Formula  Symmetry  Case  Method  Remark  Quadrupole coupling eQVzz/h of ⁹¹Zr [MHz]  Field-gradient asymmetry η
monoclinic zirconia  P2<sub>1</sub>/c  Nb<sub>Zr</sub>–N<sub>O</sub>, charge -1, spin 1/2, on the O site with 4 Zr at a mean 2.21 Å, about C1 symmetry, nucleus: Zr with 6 O at 2.07 to 2.31 Å and 1 N at 2.19 Å, 3.34 Å from the atom with the most spin  HSE06  not checked against measurements  32.3  0.88